Simulation summary

1. Si at the Σ5 (210)[001] symmetric tilt grain boundary in fcc Ir, one solute atom per 0.83 nm²: r2SCAN (remark: this method missed its lab check) min E_seg vs. substitutional solute in bulk Ir (E_seg < 0: segregation favored) -1.28 eV